First-principles data

[HSE06] rutile SnO2 in P42/mnm, vacancy of Sn, charge -1, spin 1/2, about C1 symmetry, nucleus: Sn with 6 O at 2.00 to 2.26 Å, 3.07 Å from the atom with the most spin (remark: the state is in doubt; the isotropic part lacks core polarization): tin-119 hyperfine tensor eigenvalue with the smallest absolute value = 46.3 MHz, ¹¹⁹Sn HFC tensor principal value (second largest in magnitude) = 52.4 MHz, largest-magnitude ¹¹⁹Sn A-tensor principal component = 53.7 MHz